DFT results

With r2SCAN, we obtain for BaPdO3 [P63cm] (at 300 K) a median speed (heat carriers along the worst direction) of 1.7 km/s.
With r2SCAN, we obtain for Ba2CaPd3O6 [Fmmm] (at 300 K) a median speed (heat carriers along the worst direction) of 1.6 km/s and a median lifetime (heat carriers along the worst direction) of 3.1 ps.
With r2SCAN, we obtain for Na3SbO3 [I-43m] (at 300 K) a median speed (heat carriers) of 2.7 km/s.
With r2SCAN+rVV10, we obtain for Sn(NH2)2F2 [C2/m] (at 300 K) a median speed (heat carriers along the worst direction) of 1.3 km/s.